DFT results

At the DD-PBE0 on r2SCAN+rVV10 geometries level, SrTiO3 (perovskite, 4 f.u. cell, 1 La in place of Sr, 1 Al in place of Ti) (space group P2, fully optimized lattice, most stable atomic arrangement found) (remark: not checked against measurements) shows a theoretical band gap of 3.57 eV.